Task: estimate the DFT-r2SCAN result for Ba4 O1 Zn1 in Immm.
Answer: calculated band gap 0.00 eV

Task: estimate the DFT-r2SCAN result for Sr2BiScO6 in P21/c.
Answer: calculated band gap 2.66 eV

Task: estimate the DFT-r2SCAN result for B3 Nb1 Sc1 in Cmcm.
Answer: calculated band gap 0.00 eV

Q: What does DFT-r2SCAN give for Co1 Sn1 Th1 in P-62m?
A: The calculated band gap is 0.00 eV.

Q: What does DFT-HSE06 give for Ba2 Sb2 Zn1 in Ibam?
A: The calculated band gap is 0.82 eV.

Q: What does DD-RSH-CAM with spin-orbit coupling give for ordered MgTe$_{0.5}$Se$_{0.5}$ in R3m?
A: The calculated band gap is 3.07 eV.

Q: What does HSE06+D3 give for Ge1 Sb2 Te4 in R3m (remark: without spin-orbit coupling)?
A: The calculated band gap is 0.20 eV.

Task: estimate the DFT-r2SCAN result for Co1 Nb3 in Pm-3n.
Answer: calculated band gap 0.00 eV

Task: estimate the DFT-HSE06 result for Ag1 Hg1 I1 S1 in P2$_{1}$2$_{1}$2$_{1}$.
Answer: calculated band gap 2.48 eV

Q: What does r²SCAN+rVV10 give for Ag1 Ba1 F1 S1 in P4/nmm?
A: The calculated band gap is 1.92 eV.

Q: What does DFT-r2SCAN give for Ba2 K2 O3 in R-3m?
A: The calculated band gap is 2.75 eV.

Task: estimate the DFT-HSE06 result for alpha-NaFeO2-type SrHfN$_{2}$.
Answer: calculated band gap 1.19 eV

Task: estimate the r²SCAN+rVV10 result for B1 Li1 Se2 in I-42d.
Answer: calculated band gap 2.31 eV

Task: estimate the DFT-HSE06 result for Ag1 Al1 S1 Se1 in I2$_{1}$2$_{1}$2$_{1}$.
Answer: calculated band gap 2.66 eV

Q: What does DD-RSH-CAM with spin-orbit coupling give for Al3 Nb1 O14 Si2 Sr3 in P321?
A: The calculated band gap is 7.78 eV.

Q: What does DFT-r2SCAN give for Ca9 O2 Sn3 in P-3m1?
A: The calculated band gap is 0.32 eV.

Task: estimate the r²SCANh result for Al2 Cu2 Se3 Te1 in C2.
Answer: calculated band gap 2.07 eV

Task: estimate the evGW0 result for Mg3 N4 W1 in Pmn2$_{1}$.
Answer: calculated band gap 5.40 eV

Q: What does DFT-HSE06 give for Cd1 Mg5 O6 in P-3m1?
A: The calculated band gap is 4.11 eV.

Q: What does r²SCAN+rVV10 give for Al1 Nd5 Te4 in I4/m (remark: 4f levels left out)?
A: The calculated band gap is 0.00 eV.

Task: estimate the DFT-HSE06 result for Ca2Sn in Pnma.
Answer: calculated band gap 0.44 eV
Experimentally, it has a band gap of 0.9 eV (298 K, from conductivity slope or optical absorption edge, not stated which).

Task: estimate the HSE06 with spin-orbit coupling result for Ca4 N4 Ti1 in P-1.
Answer: calculated band gap 2.50 eV

Q: What does r²SCAN+rVV10 give for F4 Rb1 Sc1 in Cmcm?
A: The calculated band gap is 6.76 eV.

Q: What does DD-RSH-CAM with spin-orbit coupling give for Ca1 Lu2 O4 in Pnma?
A: The calculated band gap is 6.84 eV.